Relaxed structures from a DFT study of Ni substituting for Ru at the coincidence interface of RuAl(110) with O-terminated α-quartz SiO2(0001)

They can include metastable forms and reference structures, such as a clean host or a free molecule. Learned potentials proposed many of the starting structures, and made any amorphous part.

A periodic cell (Al66NiO72Ru65Si30, net moment 1.8 μB), relaxed in r2SCAN with the first 38 atoms held:
234
Lattice="0 8.4365 0 -14.9137 0 0 -0.4803 -0.4658 24.4985" pbc="T T T"
Si -7.204 1.386 21.048
Si -12.244 1.448 21.085
Si -4.684 5.603 21.059
Si -9.737 5.685 21.062
Si -2.287 1.564 21.209
Si -14.626 5.866 21.15
O -5.94 1.934 21.897
O -3.353 5.96 21.913
O -13.342 0.714 22.037
O -10.944 1.733 22.004
O -10.786 4.905 22.041
O -5.75 5.009 22.131
O -13.321 6.007 22.081
O -8.534 6.11 22.073
O -8.107 0.61 22.187
O -1.005 1.626 22.215
O -3.445 1.168 22.319
O -0.766 5.387 22.341
Al -2.356 5.418 23.339
Al -5.171 1.172 23.378
Al -14.395 1.254 23.397
Ru -10.044 3.383 23.498
Ru -6.549 3.363 23.513
Al -11.093 0.989 23.643
Al -8.234 5.227 23.639
Al -11.251 5.661 23.627
Ru -9.485 7.542 23.556
Ru -12.856 7.611 23.581
Ru -3.693 7.573 23.608
Al -8.305 1.555 23.715
Ru -0.801 3.388 23.709
Al -14.129 5.356 23.68
Ru -6.838 7.683 23.672
Al -2.236 1.227 23.808
Ru -3.743 3.349 23.796
Al -5.337 5.646 23.759
Ru -0.823 7.485 23.801
Ru -12.723 3.238 23.884
Ru -6.241 1.715 1.101
Ru -12.247 1.822 1.055
Ru -3.24 5.908 1.11
Ru -9.246 5.959 1.142
Ru -0.344 6.01 1.148
Ru -9.262 1.727 1.184
Ru -0.247 1.702 1.198
Ru -3.34 1.764 1.182
Al -7.767 3.843 1.165
Al -4.848 3.871 1.249
Ru -12.218 5.906 1.168
Ru -6.303 5.967 1.179
Al -10.741 8.049 1.156
Al -4.758 8.053 1.2
Al -1.739 3.82 1.298
Al -13.835 3.891 1.337
Al -10.623 3.869 1.32
Al -13.648 8.06 1.257
Al -7.782 8.067 1.259
Al -1.864 8.106 1.275
Al -13.691 1.731 3.325
Al -10.757 1.743 3.318
Al -7.735 1.718 3.291
Al -4.817 1.746 3.304
Al -1.79 1.728 3.3
Ru -12.23 3.845 3.339
Ru -3.292 3.837 3.312
Ru -6.296 3.857 3.294
Al -10.725 5.941 3.321
Al -4.755 5.947 3.272
Al -13.724 5.957 3.323
Al -7.789 5.969 3.311
Al -1.804 5.959 3.314
Ru -12.206 8.054 3.305
Ru -9.268 8.066 3.309
Ru -6.261 8.054 3.317
Ru -3.307 8.07 3.309
Ru -0.292 8.059 3.301
Ru -9.217 3.827 3.353
Ru -0.309 3.843 3.385
Ru -6.266 1.741 5.426
Ru -3.296 1.743 5.393
Ru -0.285 1.739 5.426
Al -10.776 3.837 5.433
Al -7.713 3.847 5.434
Al -1.831 3.847 5.444
Al -4.79 3.856 5.39
Ru -6.261 5.965 5.401
Ru -3.284 5.966 5.411
Ru -0.312 5.95 5.435
Al -13.751 8.051 5.396
Al -10.702 8.063 5.416
Al -7.787 8.067 5.412
Al -4.767 8.071 5.418
Al -1.779 8.075 5.384
Ru -12.238 1.703 5.472
Ru -9.245 1.757 5.456
Al -13.675 3.848 5.463
Ru -9.252 5.926 5.467
Ru -12.221 5.968 5.479
Al -10.773 1.729 7.539
Al -7.731 1.716 7.527
Al -4.741 1.755 7.535
Al -1.811 1.762 7.456
Ru -0.304 3.844 7.516
Ru -3.361 3.878 7.523
Al -13.764 5.917 7.525
Al -7.714 5.992 7.484
Al -4.775 5.986 7.484
Ru -12.269 8.044 7.548
Ru -6.268 8.079 7.507
Ru -3.221 8.076 7.489
Al -13.722 1.764 7.572
Ru -9.198 3.846 7.589
Ru -6.284 3.857 7.602
Al -10.733 5.938 7.575
Al -1.801 5.966 7.561
Ru -9.318 8.065 7.641
Ru -0.268 8.069 7.582
Ru -12.153 3.826 7.704
Al -4.704 8.196 9.415
Al -1.853 3.972 9.455
Ru -9.273 1.676 9.598
Al -13.93 3.818 9.633
Ru -9.098 6.032 9.625
Ni -6.235 5.974 9.557
Al -7.554 8.098 9.638
Ru -0.401 1.717 9.673
Ru -6.204 1.779 9.719
Ru -7.818 3.875 9.698
Al -4.792 3.884 9.704
Ru -12.337 5.84 9.685
Ru -13.607 8.047 9.675
Ru -10.985 8.046 9.727
Al -1.802 8.01 9.665
Ru -3.133 1.804 9.754
Ru -10.393 3.891 9.835
Ru -3.436 6.03 9.767
Ru -0.307 5.959 9.791
Ru -12.261 1.788 9.87
Al -7.792 1.833 11.524
Ru -12.203 3.639 11.499
Ru -9.252 7.91 11.471
Al -10.803 5.951 11.618
Al -4.799 6.755 11.6
Al -4.654 1.579 11.703
Al -1.465 2.602 11.729
Al -1.969 5.663 11.721
Al -7.618 5.925 11.738
Al -14.066 1.111 11.77
Al -10.472 1.838 11.947
Al -13.602 6.304 11.939
O -4.613 -0.019 12.667
O -2.255 3.989 12.661
O -6.263 6.728 12.761
O -14.471 8.018 12.794
O -8.903 2.428 12.873
O -7.592 4.613 12.873
O -13.541 4.661 12.874
O -11.964 6.672 12.928
O -14.911 2.384 12.964
O -10.431 0.407 13.07
O -4.54 2.672 13.059
O -1.814 6.656 13.136
Si -3.471 3.616 13.747
Si -8.399 3.659 13.828
Si -0.823 7.68 13.829
Si -5.725 7.907 13.771
Si -14.071 3.497 13.874
Si -11.236 7.74 13.932
O -6.824 0.544 14.264
O -1.67 0.54 14.335
O -4.184 4.954 14.309
O -9.651 4.408 14.547
O -12.92 2.689 14.711
O -12.352 0.105 14.782
O -14.99 4.311 14.925
O -10.226 6.958 14.937
O -2.734 2.876 14.98
O -7.451 3.007 14.974
O -15.044 7.003 15.126
O -5.03 7.28 15.08
Si -7.09 1.548 15.547
Si -12.345 1.475 15.638
Si -2.116 1.512 15.558
Si -9.68 5.61 15.643
Si -4.498 5.847 15.622
Si -14.67 5.615 15.835
O -10.837 1.763 16.154
O -13.105 5.674 16.218
O -8.181 5.832 16.214
O -5.732 1.655 16.4
O -0.806 1.886 16.41
O -3.123 6.055 16.435
O -8.316 1.008 16.454
O -3.209 0.849 16.55
O -5.636 5.206 16.581
O -13.265 1.214 16.935
O -10.636 5.177 16.871
Si -9.709 1.308 17.237
O -0.624 5.452 17.174
Si -7.069 5.408 17.323
Si -4.564 1.133 17.385
Si -12.113 5.424 17.468
Si -14.731 1.386 17.57
Si -2.161 5.557 17.628
O -10.127 -0.055 18.012
O -4.991 -0.253 18.077
O -7.472 4.04 18.088
O -2.612 4.096 18.116
O -0.366 -0.005 18.178
O -9.553 2.503 18.313
O -12.609 4.116 18.275
O -6.992 6.58 18.434
O -12.107 6.702 18.457
O -4.347 2.224 18.563
O -14.666 2.492 18.742
O -2.205 6.62 18.845
Si -3.548 3.439 19.244
Si -8.57 3.477 19.151
Si -6.028 7.63 19.185
Si -11.1 7.763 19.156
Si -13.64 3.559 19.385
Si -1.23 7.786 19.378
O -6.89 0.396 19.811
O -11.961 0.532 19.789
O -4.537 4.552 19.836
O -9.352 4.714 19.821
O -14.522 4.759 19.999
O -2.173 0.451 20.068
O -10.296 7.033 20.349
O -7.916 2.659 20.366
O -5.217 6.969 20.397
O -2.62 2.954 20.487
O -15.125 7.241 20.5
O -12.826 2.868 20.582

A periodic cell (Al66NiO72Ru65Si30, net moment 2.1 μB), relaxed in r2SCAN with the first 38 atoms held:
234
Lattice="0 8.4365 0 -14.9137 0 0 -0.4803 -0.4658 24.4985" pbc="T T T"
Si -7.204 1.386 21.048
Si -12.244 1.448 21.085
Si -4.684 5.603 21.059
Si -9.737 5.685 21.062
Si -2.287 1.564 21.209
Si -14.626 5.866 21.15
O -5.94 1.934 21.897
O -3.353 5.96 21.913
O -13.342 0.714 22.037
O -10.944 1.733 22.004
O -10.786 4.905 22.041
O -5.75 5.009 22.131
O -13.321 6.007 22.081
O -8.534 6.11 22.073
O -8.107 0.61 22.187
O -1.005 1.626 22.215
O -3.445 1.168 22.319
O -0.766 5.387 22.341
Al -2.356 5.418 23.339
Al -5.171 1.172 23.378
Al -14.395 1.254 23.397
Ru -10.044 3.383 23.498
Ru -6.549 3.363 23.513
Al -11.093 0.989 23.643
Al -8.234 5.227 23.639
Al -11.251 5.661 23.627
Ru -9.485 7.542 23.556
Ru -12.856 7.611 23.581
Ru -3.693 7.573 23.608
Al -8.305 1.555 23.715
Ru -0.801 3.388 23.709
Al -14.129 5.356 23.68
Ru -6.838 7.683 23.672
Al -2.236 1.227 23.808
Ru -3.743 3.349 23.796
Al -5.337 5.646 23.759
Ru -0.823 7.485 23.801
Ru -12.723 3.238 23.884
Ru -6.244 1.717 1.103
Ru -12.25 1.821 1.055
Ru -3.243 5.912 1.112
Ru -9.248 5.959 1.141
Ru -0.346 6.012 1.146
Ru -9.264 1.727 1.183
Ru -0.249 1.701 1.198
Ru -3.342 1.764 1.183
Al -7.771 3.843 1.162
Al -4.847 3.871 1.243
Ru -12.22 5.908 1.168
Ru -6.305 5.968 1.179
Al -10.743 8.049 1.157
Al -4.76 8.055 1.199
Al -1.741 3.821 1.293
Al -13.839 3.891 1.333
Al -10.627 3.87 1.317
Al -13.65 8.06 1.258
Al -7.784 8.068 1.258
Al -1.868 8.106 1.276
Al -13.693 1.73 3.33
Al -10.761 1.744 3.321
Al -7.743 1.721 3.293
Al -4.818 1.747 3.305
Al -1.796 1.729 3.3
Ru -12.239 3.845 3.333
Ru -9.224 3.828 3.343
Ru -3.291 3.839 3.304
Ru -6.296 3.859 3.283
Al -10.729 5.941 3.322
Al -4.759 5.949 3.272
Al -13.731 5.958 3.321
Al -7.796 5.97 3.311
Al -1.804 5.961 3.312
Ru -12.209 8.054 3.306
Ru -9.272 8.069 3.31
Ru -6.265 8.056 3.317
Ru -3.313 8.071 3.313
Ru -0.298 8.062 3.3
Ru -0.312 3.842 3.38
Ru -6.273 1.744 5.426
Ru -3.299 1.742 5.399
Ru -0.295 1.74 5.428
Al -10.796 3.836 5.411
Al -7.72 3.849 5.406
Al -1.83 3.849 5.436
Al -4.782 3.858 5.363
Ru -6.268 5.966 5.401
Ru -3.285 5.971 5.406
Ru -0.318 5.953 5.435
Al -13.761 8.053 5.391
Al -10.707 8.061 5.421
Al -7.791 8.071 5.413
Al -4.779 8.076 5.432
Al -1.785 8.077 5.385
Ru -12.241 1.697 5.482
Ru -9.257 1.755 5.466
Al -13.683 3.847 5.458
Ru -9.26 5.928 5.47
Ru -12.233 5.97 5.475
Al -7.742 1.72 7.537
Al -4.751 1.751 7.545
Al -1.816 1.765 7.471
Ru -9.242 3.833 7.526
Ru -0.312 3.848 7.516
Ru -6.266 3.854 7.533
Ru -3.356 3.874 7.503
Al -13.772 5.914 7.527
Al -7.747 6.005 7.491
Al -4.759 6.006 7.471
Ru -6.291 8.1 7.513
Ru -3.219 8.085 7.496
Al -10.771 1.722 7.576
Al -13.737 1.766 7.568
Al -10.748 5.936 7.572
Al -1.807 5.969 7.565
Ru -12.271 8.037 7.555
Ru -0.275 8.07 7.583
Ru -12.169 3.819 7.703
Ru -9.318 8.062 7.664
Al -4.719 8.212 9.433
Ru -7.83 3.969 9.549
Al -1.862 3.97 9.456
Al -13.938 3.844 9.64
Ru -6.232 5.996 9.594
Ru -9.239 1.665 9.671
Ru -0.4 1.73 9.679
Ru -6.249 1.817 9.729
Al -4.767 3.852 9.674
Ru -12.339 5.863 9.678
Ru -9.184 6.098 9.717
Al -1.802 8.024 9.682
Ru -13.622 8.058 9.675
Ru -11.005 8.097 9.695
Al -7.586 8.135 9.714
Ru -3.157 1.794 9.767
Ru -10.421 3.9 9.797
Ru -3.398 6.031 9.766
Ru -0.312 5.971 9.789
Ru -12.292 1.805 9.879
Ru -12.199 3.612 11.498
Ni -9.315 7.833 11.492
Al -7.724 2.504 11.552
Al -10.839 5.934 11.591
Al -4.94 6.697 11.593
Al -4.721 1.544 11.71
Al -1.489 2.584 11.728
Al -1.98 5.664 11.731
Al -7.555 5.787 11.7
Al -14.075 1.113 11.784
Al -10.444 1.753 11.895
Al -13.615 6.282 11.915
O -4.799 -0.103 12.629
O -2.284 3.972 12.658
O -7.515 4.227 12.655
O -14.468 8.008 12.796
O -10.348 0.273 12.941
O -8.998 2.37 12.944
O -13.541 4.653 12.859
O -11.917 6.622 12.947
O -6.446 6.604 12.947
O -14.919 2.379 12.98
O -4.536 2.596 13.099
O -1.798 6.627 13.162
Si -3.482 3.585 13.756
Si -0.817 7.673 13.835
Si -5.831 7.841 13.818
Si -14.077 3.504 13.871
Si -8.421 3.592 13.851
Si -11.199 7.737 13.902
O -6.868 0.524 14.334
O -1.683 0.529 14.327
O -4.216 4.919 14.312
O -9.548 4.572 14.446
O -12.306 0.174 14.684
O -12.916 2.729 14.73
O -14.995 4.333 14.913
O -2.722 2.875 14.993
O -7.494 3.004 15.031
O -10.207 7.031 14.98
O -15.029 7.025 15.144
O -5.028 7.269 15.094
Si -12.326 1.495 15.615
Si -7.092 1.541 15.598
Si -2.107 1.504 15.556
Si -9.642 5.677 15.647
Si -4.496 5.83 15.623
Si -14.663 5.624 15.834
O -10.817 1.775 16.144
O -13.094 5.673 16.207
O -8.155 5.872 16.243
O -5.718 1.677 16.415
O -0.782 1.867 16.389
O -3.11 6.032 16.419
O -8.303 1.015 16.526
O -3.195 0.849 16.561
O -5.626 5.192 16.598
O -10.622 5.156 16.819
O -13.244 1.176 16.901
O -0.611 5.452 17.176
Si -9.718 1.318 17.261
Si -7.052 5.405 17.346
Si -4.55 1.137 17.394
Si -12.092 5.414 17.446
Si -14.705 1.375 17.551
Si -2.15 5.556 17.623
O -10.138 -0.049 18.02
O -4.991 -0.25 18.076
O -7.484 4.031 18.082
O -2.598 4.099 18.126
O -15.259 -0.004 18.18
O -9.585 2.516 18.333
O -12.583 4.111 18.263
O -12.081 6.687 18.439
O -6.973 6.563 18.467
O -4.333 2.223 18.574
O -14.635 2.496 18.708
O -2.203 6.633 18.826
Si -8.578 3.478 19.156
Si -6.016 7.634 19.197
Si -11.105 7.759 19.161
Si -3.539 3.444 19.251
Si -13.623 3.563 19.373
Si -1.224 7.791 19.371
O -6.887 0.399 19.81
O -11.976 0.521 19.79
O -4.536 4.558 19.831
O -9.35 4.724 19.816
O -14.506 4.762 19.992
O -2.166 0.461 20.058
O -7.918 2.658 20.364
O -10.299 7.034 20.353
O -5.2 6.981 20.407
O -2.617 2.96 20.496
O -15.13 7.238 20.497
O -12.817 2.867 20.572

A periodic cell (Al66NiO72Ru65Si30, net moment 0.5 μB), relaxed in r2SCAN with the first 38 atoms held:
234
Lattice="0 8.4365 0 -14.9137 0 0 -0.4803 -0.4658 24.4985" pbc="T T T"
Si -7.204 1.386 21.048
Si -12.244 1.448 21.085
Si -4.684 5.603 21.059
Si -9.737 5.685 21.062
Si -2.287 1.564 21.209
Si -14.626 5.866 21.15
O -5.94 1.934 21.897
O -3.353 5.96 21.913
O -13.342 0.714 22.037
O -10.944 1.733 22.004
O -10.786 4.905 22.041
O -5.75 5.009 22.131
O -13.321 6.007 22.081
O -8.534 6.11 22.073
O -8.107 0.61 22.187
O -1.005 1.626 22.215
O -3.445 1.168 22.319
O -0.766 5.387 22.341
Al -2.356 5.418 23.339
Al -5.171 1.172 23.378
Al -14.395 1.254 23.397
Ru -10.044 3.383 23.498
Ru -6.549 3.363 23.513
Al -11.093 0.989 23.643
Al -8.234 5.227 23.639
Al -11.251 5.661 23.627
Ru -9.485 7.542 23.556
Ru -12.856 7.611 23.581
Ru -3.693 7.573 23.608
Al -8.305 1.555 23.715
Ru -0.801 3.388 23.709
Al -14.129 5.356 23.68
Ru -6.838 7.683 23.672
Al -2.236 1.227 23.808
Ru -3.743 3.349 23.796
Al -5.337 5.646 23.759
Ru -0.823 7.485 23.801
Ru -12.723 3.238 23.884
Ru -6.244 1.716 1.104
Ru -12.248 1.82 1.055
Ru -3.243 5.908 1.112
Ru -9.248 5.956 1.142
Ru -0.346 6.008 1.146
Ru -9.263 1.724 1.185
Ru -0.249 1.699 1.198
Ru -3.342 1.761 1.184
Al -7.77 3.842 1.166
Al -4.848 3.868 1.249
Ru -12.219 5.905 1.168
Ru -6.304 5.964 1.18
Al -10.742 8.047 1.157
Al -4.762 8.052 1.2
Al -1.742 3.818 1.297
Al -13.837 3.888 1.337
Al -10.626 3.866 1.321
Al -13.651 8.058 1.256
Al -7.781 8.065 1.259
Al -1.867 8.103 1.276
Al -13.693 1.725 3.326
Al -10.762 1.737 3.32
Al -7.74 1.714 3.295
Al -4.821 1.741 3.308
Al -1.793 1.722 3.301
Ru -12.233 3.84 3.341
Ru -3.294 3.832 3.314
Ru -6.3 3.853 3.295
Al -13.73 5.95 3.321
Al -10.728 5.937 3.32
Al -4.759 5.942 3.275
Al -7.793 5.964 3.309
Al -1.804 5.953 3.314
Ru -12.211 8.048 3.303
Ru -6.265 8.049 3.321
Ru -9.269 8.064 3.309
Ru -3.312 8.064 3.311
Ru -0.296 8.054 3.3
Ru -9.222 3.822 3.354
Ru -0.312 3.835 3.383
Ru -6.275 1.732 5.434
Ru -3.3 1.732 5.395
Ru -0.285 1.726 5.43
Al -10.782 3.825 5.437
Al -7.725 3.837 5.439
Al -4.795 3.845 5.389
Al -1.825 3.836 5.444
Ru -0.316 5.941 5.437
Ru -6.27 5.953 5.402
Ru -3.284 5.955 5.409
Al -13.756 8.038 5.395
Al -10.711 8.05 5.412
Al -7.792 8.059 5.416
Al -4.773 8.062 5.428
Al -1.785 8.064 5.382
Ru -12.246 1.689 5.477
Ru -9.256 1.745 5.462
Al -13.683 3.836 5.463
Ru -9.257 5.919 5.463
Ru -12.23 5.955 5.472
Al -1.814 1.751 7.449
Al -7.751 1.699 7.538
Al -4.748 1.735 7.539
Ru -0.301 3.828 7.526
Ru -3.357 3.854 7.513
Al -13.769 5.9 7.523
Al -7.74 5.977 7.493
Al -4.764 5.976 7.468
Ru -12.278 8.023 7.548
Ru -6.28 8.077 7.51
Ru -3.215 8.065 7.495
Al -10.797 1.713 7.553
Al -13.722 1.751 7.596
Ru -9.227 3.818 7.603
Ru -6.294 3.829 7.593
Al -10.741 5.92 7.553
Al -1.801 5.947 7.565
Ru -9.332 8.05 7.641
Ru -0.276 8.055 7.582
Ru -12.166 3.814 7.704
Al -4.71 8.191 9.429
Al -1.855 3.965 9.456
Ru -9.312 1.652 9.607
Ru -6.219 5.945 9.6
Ru -9.174 6.026 9.628
Ru -0.433 1.706 9.677
Ru -6.235 1.781 9.726
Al -13.911 3.787 9.663
Al -4.747 3.823 9.694
Ru -7.829 3.877 9.689
Ru -12.322 5.828 9.664
Ru -13.628 8.04 9.665
Ru -11.001 8.033 9.73
Al -1.793 7.982 9.68
Al -7.572 8.083 9.664
Ru -3.132 1.775 9.752
Ru -10.433 3.866 9.841
Ru -0.286 5.942 9.792
Ru -3.4 6.014 9.765
Ru -12.28 1.783 9.939
Al -7.84 1.837 11.533
Ni -12.212 3.763 11.469
Ru -9.283 7.904 11.486
Al -10.809 5.934 11.621
Al -4.883 6.719 11.61
Al -4.671 1.568 11.705
Al -1.445 2.614 11.741
Al -1.951 5.673 11.724
Al -14.062 1.107 11.755
Al -7.602 5.955 11.756
Al -10.548 1.847 11.905
Al -13.586 6.246 11.908
O -4.657 -0.034 12.65
O -2.247 3.994 12.66
O -13.452 4.596 12.811
O -7.635 4.567 12.804
O -14.464 8.032 12.784
O -14.882 2.379 12.943
O -8.978 2.421 12.874
O -11.971 6.644 12.931
O -6.291 6.693 12.885
O -10.512 0.429 13.047
O -4.521 2.662 13.059
O -1.804 6.664 13.137
Si -3.464 3.62 13.747
Si -14.013 3.483 13.836
Si -8.433 3.653 13.806
Si -0.807 7.688 13.823
Si -5.722 7.909 13.808
Si -11.255 7.731 13.923
O -1.658 0.546 14.338
O -6.814 0.555 14.292
O -4.181 4.959 14.306
O -9.661 4.429 14.534
O -12.873 2.653 14.664
O -12.362 0.065 14.813
O -14.929 4.315 14.874
O -10.207 6.977 14.914
O -2.719 2.887 14.98
O -7.472 3.013 14.952
O -15.028 7.002 15.117
O -4.978 7.312 15.106
Si -12.329 1.457 15.633
Si -2.106 1.52 15.558
Si -7.083 1.574 15.556
Si -9.671 5.629 15.632
Si -4.482 5.856 15.622
Si -14.645 5.608 15.81
O -10.819 1.745 16.143
O -13.085 5.672 16.21
O -8.169 5.842 16.199
O -5.719 1.698 16.401
O -0.794 1.894 16.407
O -3.103 6.039 16.433
O -8.293 1.027 16.48
O -3.201 0.866 16.553
O -5.629 5.217 16.574
O -13.251 1.243 16.935
O -10.619 5.201 16.868
O -0.606 5.419 17.143
Si -9.699 1.313 17.243
Si -7.064 5.415 17.313
Si -4.56 1.149 17.383
Si -12.099 5.433 17.465
Si -14.719 1.4 17.569
Si -2.134 5.546 17.62
O -10.113 -0.05 18.021
O -4.997 -0.237 18.069
O -7.475 4.047 18.077
O -2.593 4.094 18.126
O -15.258 0.008 18.182
O -9.563 2.515 18.313
O -12.591 4.128 18.28
O -6.988 6.582 18.429
O -12.103 6.714 18.45
O -4.338 2.228 18.571
O -14.658 2.507 18.738
O -2.171 6.619 18.827
Si -8.567 3.482 19.146
Si -3.538 3.443 19.249
Si -6.025 7.633 19.18
Si -11.095 7.768 19.157
Si -13.628 3.568 19.384
Si -1.215 7.793 19.374
O -6.89 0.393 19.814
O -11.96 0.535 19.788
O -4.531 4.554 19.836
O -9.346 4.719 19.821
O -14.516 4.766 19.994
O -2.168 0.453 20.064
O -7.911 2.658 20.357
O -10.3 7.033 20.352
O -5.21 6.969 20.389
O -2.617 2.958 20.495
O -15.12 7.246 20.505
O -12.823 2.87 20.583

A periodic cell (Al66NiO72Ru65Si30, net moment 0.5 μB), relaxed in r2SCAN with the first 38 atoms held:
234
Lattice="0 8.4365 0 -14.9137 0 0 -0.4803 -0.4658 24.4985" pbc="T T T"
Si -7.204 1.386 21.048
Si -12.244 1.448 21.085
Si -4.684 5.603 21.059
Si -9.737 5.685 21.062
Si -2.287 1.564 21.209
Si -14.626 5.866 21.15
O -5.94 1.934 21.897
O -3.353 5.96 21.913
O -13.342 0.714 22.037
O -10.944 1.733 22.004
O -10.786 4.905 22.041
O -5.75 5.009 22.131
O -13.321 6.007 22.081
O -8.534 6.11 22.073
O -8.107 0.61 22.187
O -1.005 1.626 22.215
O -3.445 1.168 22.319
O -0.766 5.387 22.341
Al -2.356 5.418 23.339
Al -5.171 1.172 23.378
Al -14.395 1.254 23.397
Ru -10.044 3.383 23.498
Ru -6.549 3.363 23.513
Al -11.093 0.989 23.643
Al -8.234 5.227 23.639
Al -11.251 5.661 23.627
Ru -9.485 7.542 23.556
Ru -12.856 7.611 23.581
Ru -3.693 7.573 23.608
Al -8.305 1.555 23.715
Ru -0.801 3.388 23.709
Al -14.129 5.356 23.68
Ru -6.838 7.683 23.672
Al -2.236 1.227 23.808
Ru -3.743 3.349 23.796
Al -5.337 5.646 23.759
Ru -0.823 7.485 23.801
Ru -12.723 3.238 23.884
Ru -6.241 1.717 1.103
Ru -12.247 1.822 1.055
Ru -3.24 5.911 1.112
Ru -9.245 5.958 1.142
Ru -0.343 6.011 1.147
Ru -9.261 1.726 1.184
Ru -0.248 1.701 1.197
Ru -3.341 1.763 1.184
Al -7.767 3.842 1.165
Al -4.845 3.87 1.247
Ru -12.217 5.906 1.168
Ru -6.303 5.966 1.181
Al -10.741 8.049 1.155
Al -4.759 8.054 1.199
Al -1.741 3.821 1.295
Al -13.836 3.89 1.336
Al -10.623 3.869 1.32
Al -13.647 8.061 1.256
Al -7.78 8.067 1.258
Al -1.865 8.106 1.275
Al -13.69 1.732 3.321
Al -10.759 1.743 3.315
Al -7.733 1.719 3.289
Al -4.816 1.745 3.308
Al -1.79 1.727 3.299
Ru -12.229 3.847 3.337
Ru -3.289 3.837 3.312
Ru -6.293 3.859 3.294
Al -10.724 5.941 3.325
Al -4.751 5.947 3.271
Al -13.723 5.957 3.326
Al -7.793 5.969 3.316
Al -1.798 5.96 3.316
Ru -12.205 8.053 3.303
Ru -9.266 8.068 3.308
Ru -6.26 8.053 3.319
Ru -3.307 8.069 3.31
Ru -0.291 8.061 3.299
Ru -9.216 3.827 3.351
Ru -0.31 3.843 3.381
Ru -6.271 1.739 5.432
Ru -3.292 1.739 5.395
Ru -0.285 1.738 5.424
Al -10.778 3.837 5.426
Al -1.819 3.845 5.442
Al -7.714 3.851 5.433
Al -4.786 3.851 5.388
Ru -6.256 5.961 5.397
Ru -3.277 5.962 5.408
Ru -0.305 5.952 5.442
Al -13.748 8.053 5.387
Al -10.706 8.066 5.412
Al -7.784 8.062 5.412
Al -4.765 8.071 5.426
Al -1.777 8.072 5.381
Ru -12.24 1.708 5.465
Ru -9.243 1.752 5.452
Al -13.677 3.852 5.457
Ru -9.259 5.928 5.477
Ru -12.22 5.973 5.487
Al -10.78 1.73 7.523
Al -7.752 1.711 7.541
Al -4.737 1.744 7.535
Al -1.802 1.758 7.457
Ru -0.29 3.847 7.523
Ru -3.345 3.864 7.513
Al -13.738 5.909 7.543
Al -7.713 5.985 7.48
Al -4.755 5.984 7.473
Ru -12.274 8.053 7.547
Ru -6.271 8.089 7.506
Ru -3.206 8.072 7.494
Al -13.722 1.763 7.568
Ru -9.211 3.836 7.572
Ru -6.283 3.833 7.59
Al -10.757 5.935 7.606
Al -1.792 5.958 7.563
Ru -9.318 8.057 7.635
Ru -0.259 8.058 7.572
Ru -12.156 3.832 7.694
Al -4.7 8.193 9.427
Al -1.839 3.962 9.454
Ru -9.343 1.655 9.614
Al -13.881 3.803 9.624
Ru -9.126 6.021 9.619
Ru -6.212 5.952 9.601
Ru -0.389 1.703 9.665
Ru -6.217 1.791 9.717
Al -4.738 3.84 9.694
Ru -7.84 3.866 9.674
Ni -12.38 5.786 9.678
Ru -13.629 7.982 9.679
Ru -10.998 7.984 9.709
Al -1.777 7.998 9.668
Al -7.557 8.101 9.659
Ru -12.278 1.724 9.849
Ru -3.126 1.783 9.758
Ru -10.443 3.897 9.814
Ru -0.249 5.947 9.813
Ru -3.372 6.02 9.765
Al -7.818 1.839 11.514
Ru -12.193 3.625 11.489
Ru -9.293 7.887 11.459
Al -10.859 5.944 11.555
Al -4.871 6.721 11.604
Al -4.658 1.572 11.706
Al -1.475 2.585 11.724
Al -1.958 5.657 11.734
Al -14.086 1.08 11.759
Al -7.585 5.948 11.754
Al -13.642 6.289 11.943
Al -10.496 1.836 11.966
O -4.647 -0.03 12.648
O -2.253 3.982 12.66
O -7.65 4.592 12.833
O -14.489 8.014 12.809
O -8.916 2.396 12.887
O -13.524 4.64 12.87
O -12.004 6.675 12.876
O -6.281 6.698 12.878
O -14.911 2.371 12.953
O -10.461 0.39 13.062
O -4.534 2.664 13.063
O -1.818 6.644 13.152
Si -8.414 3.644 13.824
Si -3.47 3.616 13.751
Si -0.835 7.675 13.848
Si -5.712 7.911 13.806
Si -14.069 3.479 13.868
Si -11.266 7.716 13.91
O -1.685 0.534 14.35
O -6.804 0.553 14.296
O -4.18 4.957 14.311
O -9.663 4.375 14.562
O -12.926 2.664 14.709
O -12.367 0.077 14.783
O -14.984 4.306 14.913
O -10.255 6.919 14.9
O -2.732 2.879 14.986
O -7.44 3.019 14.964
O -15.053 6.997 15.142
O -4.968 7.314 15.103
Si -12.349 1.452 15.635
Si -2.117 1.516 15.569
Si -7.081 1.569 15.561
Si -9.691 5.594 15.636
Si -4.485 5.856 15.625
Si -14.669 5.602 15.835
O -10.84 1.743 16.146
O -13.102 5.665 16.214
O -8.192 5.839 16.202
O -5.728 1.684 16.422
O -0.797 1.886 16.407
O -3.11 6.036 16.444
O -8.31 1.029 16.463
O -3.204 0.865 16.574
O -5.642 5.225 16.569
O -13.263 1.199 16.938
O -10.636 5.178 16.877
Si -9.711 1.311 17.238
O -0.614 5.427 17.179
Si -7.078 5.415 17.31
Si -4.565 1.139 17.4
Si -12.114 5.424 17.469
Si -14.729 1.381 17.571
Si -2.15 5.54 17.636
O -10.122 -0.054 18.015
O -4.997 -0.253 18.076
O -7.481 4.045 18.075
O -2.607 4.081 18.123
O -0.37 -0.007 18.178
O -9.566 2.51 18.312
O -12.61 4.119 18.279
O -7.001 6.582 18.429
O -12.109 6.707 18.453
O -4.35 2.216 18.591
O -14.662 2.488 18.743
O -2.195 6.607 18.849
Si -8.571 3.479 19.145
Si -6.034 7.627 19.183
Si -11.1 7.764 19.155
Si -3.546 3.436 19.255
Si -13.641 3.558 19.387
Si -1.23 7.783 19.379
O -6.893 0.392 19.814
O -11.96 0.533 19.788
O -4.534 4.553 19.837
O -9.349 4.715 19.822
O -14.525 4.758 20
O -2.175 0.45 20.067
O -10.3 7.031 20.349
O -7.912 2.657 20.356
O -5.22 6.966 20.394
O -2.616 2.959 20.497
O -15.123 7.243 20.502
O -12.826 2.869 20.584
